DFT results

Within WC, PuRu (Pm-3m, cubic) (remark: doubtful) is found to have a calculated band gap of 0.00 eV.

Within vdW-DF-cx+SOC, the (110) surface of TiCrIrZn (F-43m, cubic) (d_slab = 4.3 Å) is found to have a density of states within about 0.2 eV of the Fermi level of 0.832 states/eV per atom, a largest spin moment on one atom of 3.069 μB and a largest orbital moment on one atom, in size of 0.029 μB.

LiMgPdSn (F-43m) was studied in PBEsol, where its density of states within about 0.2 eV of the Fermi level equals 0.269 states/eV per atom and its mean Fermi velocity equals 9.778 10⁵ m/s.

Within revTPSS, the (110) surface of ordered InSe0.5S0.5 (Pmn2_1, orthorhombic) (d_slab = 7.6 Å) is found to have an electron affinity of 4.65 eV.

The (100) surface of YIrPtSi2 (P4/nmm, tetragonal) (d_slab = 8.2 Å) was studied in PBEsol, where its surface energy equals 1.93 J/m².

Within r2SCAN, the (100) surface of CaCo2Sb2 (I4/mmm, tetragonal) (d_slab = 8.5 Å) is found to have a work function of 4.27 eV.

Within v2-sregTM, HfPdNi (I4mm, tetragonal) is found to have a density of states within about 0.2 eV of the Fermi level of 0.705 states/eV per atom and a mean Fermi velocity of 3.536 10⁵ m/s.

Within AK13, AlGa4N3As2 (P1, triclinic) is found to have a mean electron mass of 0.15 electron masses.

A sheet of Al2Si2P3Br3 (P31m, trigonal) (1 ML) was studied in HSE06+D3 (remark: doubtful), where its ionization potential equals 6.65 eV.

Within PBEsol, the (100) surface of Cu8P (I4/mmm, tetragonal) (d_slab = 15.1 Å) is found to have a density of states within about 0.2 eV of the Fermi level of 0.353 states/eV per atom.

V(Co)⁰ (next to 12 Co) in Co3Cu (P4/mmm, tetragonal) (32-atom simulation cell) was studied in PBEsol, where its mean outward shift of the defect site's first shell of neighbours equals -0.040 Å and its largest shift of a host atom equals 0.055 Å.

Within r2SCAN, the (100) surface of LiEuO2 (Pnma, orthorhombic) (d_slab = 11.3 Å) is found to have a calculated band gap of 0.23 eV.